Computed values

crystal & symmetry & case & method & remark & result \\
\hline
wurtzite AlN & P63mc & interstitial H, charge -1, atom: Al with 1 H at 1.74 Å and 4 N at 1.91 to 1.98 Å, 1.7 Å from the defect & HSE06 ΔSCF on r2SCAN geometries & such values missed their lab check, which had only other elements & EB(Al 2p) − EB(Al 2p, perfect crystal) -0.70 eV \\
sapphire (Al2O3) & - & H at an interstitial site (H(i)), charge +1, atom: Al with 6 O at 1.77 to 2.18 Å, 2.0 Å from the defect & r2SCAN ΔSCF & such values missed their lab check, which had only other elements & EB(Al 2p) − EB(Al 2p, perfect crystal) 0.71 eV; initial-state component of the aluminum 2p XPS chemical shift, referenced to the defect-free host 0.71 eV; screening contribution to the Al 2p binding-energy shift with respect to the pristine crystal 0.00 eV \\
amorphous HfO2/amorphous Al2O3 heterostructure & - & Al atom (bonded to 4 O at 1.82 to 2.01 Å; 1.6 Å from the defect's centre; 1.9 Å into the amorphous Al2O3 from the interface) at an O vacancy (charge 0; 0.3 Å into the amorphous Al2O3 from the interface) in a stack & HSE06 ΔSCF & atoms' shifts narrowly missed their lab check; one small model of the interface; the frozen core made Al's shifts 12% off in test molecules & Al 2p binding energy shift relative to the average inside the defect-free amorphous Al2O3 -0.57 eV \\
Pt/a-Al2O3/Pt junction with (111)-oriented electrodes & - & Al atom (bonded to 3 O at 1.74 to 1.83 Å and 1 Pt at 2.46 Å; 2.3 Å into the amorphous Al2O3 from the electrode's outer plane) in a stack & r2SCAN ΔSCF & atoms' shifts narrowly missed their lab check; one small model of the interface; the shift's zero is unsure by a few tenths of an eV; the frozen core made Al's shifts 12% off in test molecules & ΔEB(Al 2p) relative to the a-Al2O3 average taken 3–5.5 Å from the metal electrode -0.53 eV \\